Calculated properties

When Al3As2Sb in Cm, monoclinic is calculated with DFT-r2SCAN, the mean distance d_avg of the 4 nearest atoms from the Al site is 2.534 angstrom.